Simulation summary

InNi<sub>2</sub>Mg<sub>8</sub> (C2/m) was studied in r2SCAN, where its interband part of Im ε(ω) at a photon energy of 0.5 eV equals 110, its interband part of Im ε(ω) at a photon energy of 0.75 eV equals 81, its interband part of Im ε(ω) at a photon energy of 1 eV equals 54, its interband part of Im ε(ω) at a photon energy of 1.25 eV equals 36, its interband part of Im ε(ω) at a photon energy of 1.5 eV equals 31 and its interband part of Im ε(ω) at a photon energy of 2 eV equals 19. AgSe<sub>2</sub>Br (P2<sub>1</sub>/c) was studied in r²SCAN+rVV10, where its E_above_hull equals 20 meV atom⁻¹, its atomization energy per atom equals 2.71 eV atom⁻¹ and its D<sub>calc</sub> equals 5.44 g/cm^3. Within r²SCAN+rVV10, Cu<sub>2</sub>YTe<sub>3</sub> (C2/m) is found to have a minimum copper–tellurium bond distance d<sub>min</sub> of 2.57 Å and a minimum yttrium–copper bond distance d<sub>min</sub> of 2.97 Å. PbRbCsBr<sub>4</sub> (I4mm) was studied in r²SCAN shifted to the HSE06 gap + SOC, where its n<sub>o</sub>(589 nm) equals 2.13 and its real part of the refractive index for E ∥ c at 589 nm equals 1.96.